First-principles data

Compound & Space group & System & Theory & Remark & Result \\
\hline
zinc-blende AlAs & F-43m & vacancy of Al next to a vacancy of As, charge 0, atom: Al with 3 As at 2.39 to 2.41 Å, 3.0 Å from the defect & r2SCAN ΔSCF & such values missed their lab check, which had only other elements; one k-point can split like atoms by about 0.3 eV; less sure, as charge may have moved towards the hole & Al 2p core-electron binding energy shift (ΔCEBE) relative to the pristine lattice 0.66 eV; final-state term of the Al 2p CLS (referenced to the defect-free bulk) -0.10 eV \\
amorphous SiO$_2$ capped with amorphous Al$_2$O$_3$ & - & Al atom (bonded to 3 O at 1.78 to 1.86 Å and 1 Al at 2.67 Å; 1.6 Å from the defect's centre; 4.0 Å into the amorphous Al2O3 from the interface) at an O vacancy (charge -2; 5.2 Å into the amorphous Al2O3 from the interface) in a stack & PBEsol ΔSCF on HSE06 geometries & atoms' shifts narrowly missed their lab check; one small model of the interface; the frozen core made Al's shifts 12% off in test molecules & ΔBE(Al 2p) vs. the interior mean of defect-free amorphous Al$_2$O$_3$ -1.90 eV; Al 2p initial-state shift with respect to the average binding energy in the interior of the amorphous Al$_2$O$_3$ without the defect -1.31 eV; final-state shift ΔE$_{FS}$(Al 2p) vs. the mean line inside a-Al$_2$O$_3$ without the defect -0.59 eV \\
aluminium nitride & - & Hf$_{Al}$–O$_{N}$ center, charge 0, atom: Al with 1 O at 1.79 Å and 3 N at 1.86 to 1.89 Å, 1.8 Å from the defect & PBEsol ΔSCF on r2SCAN geometries & such values missed their lab check, which had only other elements & Al 2p core-electron binding energy shift (ΔCEBE) relative to the pristine lattice 0.27 eV \\
1L WSe$_2$ covered by amorphous Al$_2$O$_3$ & - & Al atom (bonded to 6 O at 1.81 to 2.08 Å; 2.0 Å from the defect's centre; 3.4 Å into the amorphous Al2O3 from the interface) at an O dangling bond (backed by one Al) (charge -1; 1.7 Å into the amorphous Al2O3 from the interface) in a stack & PBEsol ΔSCF on HSE06+D3(BJ) geometries & atoms' shifts narrowly missed their lab check; one small model of the interface; includes a wider rearrangement of the stack; a bond of the stack has broken; the defect has rebonded away from its first site; the frozen core made Al's shifts 12% off in test molecules & ΔBE(Al 2p) vs. the interior mean of defect-free amorphous Al$_2$O$_3$ -0.73 eV; Al 2p initial-state shift with respect to the average binding energy in the interior of the amorphous Al$_2$O$_3$ without the defect -0.70 eV; final-state shift ΔE$_{FS}$(Al 2p) vs. the mean line inside a-Al$_2$O$_3$ without the defect -0.03 eV \\
TaN(001)/a-Al$_2$O$_3$/TaN(001) stack with 4.8 extra O atoms per nm² & - & Al atom (bonded to 4 O at 1.74 to 1.84 Å; 2.0 Å from the defect's centre; 4.0 Å into the amorphous Al2O3 from the electrode's outer plane) at an O vacancy (2.0 Å into the amorphous Al2O3 from the electrode's outer plane) in a stack & LAK ΔSCF on r2SCAN geometries & atoms' shifts narrowly missed their lab check; one small model of the interface; the stack has a lower, rebuilt form; includes a wider rearrangement of the stack; the shift's zero is unsure by a few tenths of an eV; the frozen core made Al's shifts 12% off in test molecules & Al 2p CLS vs. the mean BE 3–5.5 Å from the metal in defect-free a-Al$_2$O$_3$ 0.08 eV \\
Al$_2$O$_3$/Si(001) interface & - & Al atom (bonded to 5 O at 1.86 to 1.98 Å; 1.8 Å from the defect's centre; 4.8 Å into the amorphous Al2O3 from the interface) at an O vacancy (charge 0; 4.3 Å into the amorphous Al2O3 from the interface) in a stack & r2SCAN ΔSCF on HSE06 geometries & atoms' shifts narrowly missed their lab check; one small model of the interface; the frozen core made Al's shifts 12% off in test molecules & Al 2p CLS vs. the same atom with the defect absent -0.18 eV \\
sapphire (aluminium oxide) & - & C$_{O}$–Cu$_{i}$ center, charge -1, atom: Al with 5 O at 1.84 to 2.30 Å and 1 C at 1.86 Å, 1.9 Å from the defect & HSE06 ΔSCF on r2SCAN geometries & such values missed their lab check, which had only other elements & Al 2p core-electron binding energy shift (ΔCEBE) relative to the pristine lattice -1.68 eV \\
Al$_{0.25}$Ga$_{0.75}$N capped with SiO$_2$ on its polar surfaces & - & Al atom (bonded to 4 N at 1.85 to 1.88 Å; 1.9 Å from the defect's centre; 1.5 Å into the Al0.25Ga0.75N from the interface at the N face (000-1) of Al0.25Ga0.75N) at an N dangling bond (backed by two Ga and one Al) (charge 0; spin moment 1 μB; 1.1 Å into the Al0.25Ga0.75N from the interface at the N face (000-1) of Al0.25Ga0.75N) in a stack & HSE06 ΔSCF & atoms' shifts narrowly missed their lab check; one small model of the interface; the mean of any spin-split line; the frozen core made Al's shifts 12% off in test molecules & Al 2p CLS vs. the same atom with the defect absent -0.07 eV \\
Al$_2$O$_3$/Al$_{0.25}$Ga$_{0.75}$N(0001) & - & Al atom (bonded to 4 N at 1.89 to 1.92 Å; 3.7 Å from the defect's centre; 4.1 Å into the Al0.25Ga0.75N from the interface at the N face (000-1) of Al0.25Ga0.75N) at interstitial H (charge +1; 5.4 Å into the Al0.25Ga0.75N from the interface at the N face (000-1) of Al0.25Ga0.75N) in a stack & PBEsol ΔSCF on HSE06 geometries & atoms' shifts narrowly missed their lab check; one small model of the interface; the glass has partly ordered; the frozen core made Al's shifts 12% off in test molecules & Al 2p CLS vs. the same atom with the defect absent 0.38 eV; initial-state component of the Al 2p CLS vs. the same atom in the defect-free cell 0.38 eV; final-state contribution to the Al 2p core-level shift relative to the same atom without the defect 0.00 eV \\
a-Al$_2$O$_3$ on ($\bar{2}$01)-oriented β-Ga$_2$O$_3$ & - & Al atom (bonded to 3 O at 1.75 to 1.77 Å and 1 H at 1.75 Å; bonded to the added H; 0.5 Å into the amorphous Al2O3 from the interface) at an O vacancy with added H (charge +1; 0.9 Å into the amorphous Al2O3 from the interface) in a stack & HSE06 ΔSCF & atoms' shifts narrowly missed their lab check; one small model of the interface; the glass has partly ordered; the frozen core made Al's shifts 12% off in test molecules & ΔBE(Al 2p) vs. the interior mean of defect-free amorphous Al$_2$O$_3$ 0.74 eV \\
amorphous InGaZnO$_4$ capped with amorphous Al$_2$O$_3$ & - & Al atom (bonded to 5 O at 1.75 to 2.06 Å; 2.1 Å from the defect's centre; 5.1 Å into the amorphous Al2O3 from the interface) at an O vacancy (charge +2; 4.3 Å into the amorphous Al2O3 from the interface) in a stack & HSE06 ΔSCF & atoms' shifts narrowly missed their lab check; one small model of the interface; includes a wider rearrangement of the stack; the frozen core made Al's shifts 12% off in test molecules & ΔBE(Al 2p) vs. the interior mean of defect-free amorphous Al$_2$O$_3$ 0.58 eV \\
amorphous Al$_2$O$_3$ capped with amorphous HfO$_2$ & - & Al atom (bonded to 3 O at 1.78 to 1.89 Å and 1 Hf at 3.10 Å; 1.4 Å from the defect's centre; at the interface) at an O vacancy (charge 0; 0.1 Å into the amorphous Al2O3 from the interface) in a stack & PBEsol ΔSCF on HSE06 geometries & atoms' shifts narrowly missed their lab check; one small model of the interface; a lower structure may be missing; the frozen core made Al's shifts 12% off in test molecules & Al 2p CLS vs. the same atom with the defect absent -0.83 eV; initial-state component of the Al 2p CLS vs. the same atom in the defect-free cell -0.20 eV; final-state contribution to the Al 2p core-level shift relative to the same atom without the defect -0.63 eV \\